{"formula": "Co₃MoNbRu₃", "sg": "Pm", "xc": "PBE", "mean distance from the Nb site to its 12 nearest neighbours [Å]": 2.668}